According to DFT (r2SCAN), MnFePd4Ga2 [P4/mmm] has a principal EFG component Vzz at the Mn site of -0.16 ×10²¹ V/m², an asymmetry parameter of the electric field gradient at Mn of 0.00, a magnitude of e²qQ/h at the Mn site of 1.26 MHz, a highest-frequency Mn NQR line of 0.378 MHz, a principal EFG component Vzz at the Fe site of 2.07 ×10²¹ V/m² and an asymmetry parameter of the electric field gradient at Fe of 0.00. According to DFT (r2SCAN), Zr2WIn intermetallic [P4/mmm] has a L* of 76, an a* (CIELAB colour) of 2, a CIELAB b* (+ yellow, − blue) of -2 and a C*ab of 3. According to DFT (r2SCAN), PtY6Se2S3 [C2/m] has a formation energy from the elements of -2.03 eV/atom. At the r2SCAN+rVV10 level, K4Ce3MnSe8 (potassium cerium manganese selenide) [R-3m] shows a spin polarization of the current of 100 %. At the r2SCAN + spin-orbit coupling level, Na2AgBr2Cl [I4/mmm] shows a spin-splitting energy ΔE (VB) of 0.00 meV, a valence-band spin-splitting constant of 0.00 eV Å, a magnitude of the conduction-band spin splitting of 0.00 meV and a spin-splitting parameter α of the conduction band of 0.00 eV Å. At the GW (G₀W₀@r2SCAN) level, Sr2PdSn2O8 (strontium palladium tin oxide) [C2/m] shows a calculated lowest direct bandgap of 4.19 eV, a Z_VBM of 0.74, a Z_CBM of 0.76, a calculated band gap including spin-orbit coupling of 4.19 eV and a calculated minimum vertical band gap in the presence of SOC of 4.19 eV. According to DFT (r2SCAN), Ti6Sb2P [P-62m] has an interband contribution to ε2 at 3 eV of 13 and an interband contribution to ε2 at 5 eV of 11. At the DFT (r2SCAN) level, YGa intermetallic [Cmcm] shows a real part of the relative permittivity at 633 nm of 1.4 and an imaginary permittivity ε″ at 633 nm of 15.